{"formula": "InGaZnO4", "sg": "P2/m, no. 10", "case": "phosphorus substituting for oxygen, ordered cation arrangement, O site bonded to 3 In and 1 Zn at 2.12 Å on average, net magnetization 1 μB (q = +4), 0 μB (q = +3)", "xc": "DD-r2SCAN", "remark": "it has rearranged away from the named sites; one charge is never the lowest (negative U); an unsure charge correction", "total mass-weighted distortion ΔQ (+4/+3) [amu^½ Å]": 7.70, "largest atomic displacement between the +4 and +3 charge states [Å]": 0.87}
{"formula": "α-Al2O3", "sg": "R-3c, no. 167", "case": "phosphorus substituting for aluminum, μ_tot(q = -3) = 1 μB, μ_tot(q = -4) = 0 μB", "xc": "r2SCAN", "remark": "one charge is never the lowest (negative U); an unsure charge correction", "total mass-weighted distortion ΔQ (-3/-4) [amu^½ Å]": 2.85, "largest atomic displacement between the -3 and -4 charge states [Å]": 0.26}
{"formula": "m-HfO2", "case": "nitrogen at an interstitial site, μ_tot(q = +2) = 1 μB, μ_tot(q = +1) = 0 μB", "xc": "DD-r2SCAN", "total mass-weighted distortion ΔQ (+2/+1) [amu^½ Å]": 3.56, "largest atomic displacement between the +2 and +1 charge states [Å]": 0.43}
{"formula": "alpha-quartz SiO2", "case": "lithium at an interstitial site, μ_tot(q = +1) = 0 μB, μ_tot(q = 0) = 1 μB", "xc": "r2SCAN", "remark": "one charge is never the lowest (negative U)", "total mass-weighted distortion ΔQ (+1/0) [amu^½ Å]": 4.43, "largest atomic displacement between the +1 and 0 charge states [Å]": 0.54}
{"formula": "AlN", "case": "yttrium substituting for aluminum neighboring a vacant aluminum site, overall spin moment 2 μB when the defect charge is -1, 1 μB when it is -2, metastable arrangement when it is -2", "xc": "DD-r2SCAN", "total mass-weighted distortion ΔQ (-1/-2) [amu^½ Å]": 1.65, "largest atomic displacement between the -1 and -2 charge states [Å]": 0.27}
{"formula": "beta-Si3N4", "sg": "P63/m", "case": "P on N's site, on the N site with 3 Si neighbours at a mean 1.74 Å, net spin 1 μB at charge +1 and 0 μB at charge 0, in a metastable form at charge +1", "xc": "DD-r2SCAN", "remark": "one charge is never the lowest (negative U)", "total mass-weighted distortion ΔQ (+1/0) [amu^½ Å]": 4.04, "largest atomic displacement between the +1 and 0 charge states [Å]": 0.65}
{"formula": "4H-SiC", "case": "iridium at an interstitial site, overall spin moment 1 μB when the defect charge is +2, 0 μB when it is +1, metastable arrangement when it is +2", "xc": "HISS", "remark": "one charge is never the lowest (negative U)", "total mass-weighted distortion ΔQ (+2/+1) [amu^½ Å]": 1.70, "largest atomic displacement between the +2 and +1 charge states [Å]": 0.10}
{"formula": "Si", "case": "vanadium at an interstitial site, μ_tot(q = +2) = 3 μB, μ_tot(q = +1) = 4 μB", "xc": "HISS", "remark": "this level is far from its measurements", "total mass-weighted distortion ΔQ (+2/+1) [amu^½ Å]": 0.37, "largest atomic displacement between the +2 and +1 charge states [Å]": 0.02}
{"formula": "wurtzite GaN", "sg": "P63mc", "case": "Hg on Ga's site, net spin 1 μB at charge 0 and 0 μB at charge -1", "xc": "DD-r2SCAN", "total mass-weighted distortion ΔQ (0/-1) [amu^½ Å]": 2.07, "largest atomic displacement between the 0 and -1 charge states [Å]": 0.12}
{"formula": "ZnO", "case": "nitrogen at an interstitial site, overall spin moment 1 μB when the defect charge is +2, 2 μB when it is +1, metastable arrangement when it is +2", "xc": "HSE06", "remark": "one charge is never the lowest (negative U)", "total mass-weighted distortion ΔQ (+2/+1) [amu^½ Å]": 3.98, "largest atomic displacement between the +2 and +1 charge states [Å]": 0.29}
{"formula": "β-Ga2O3", "case": "manganese substituting for gallium, 6-fold O-coordinated Ga site, mean distance 2.00 Å, total magnetic moment 3 μB for q = +1 and 4 μB for q = 0", "xc": "HSE06", "total mass-weighted distortion ΔQ (+1/0) [amu^½ Å]": 2.08, "largest atomic displacement between the +1 and 0 charge states [Å]": 0.24}
{"formula": "interstitial H near the interface of HfO2/SiO2 on Si(001)", "case": "0.2 Å into the Si from interface 1, the upper (001) face of Si against SiO2, bonded to 2 Si at charge +1, bonded to 1 Si at charge -1", "xc": "HSE06", "remark": "one site in one model; this method missed its lab check; includes rebonding", "mass-weighted distortion ΔQ (0/-1) [amu^½ Å]": 6.0}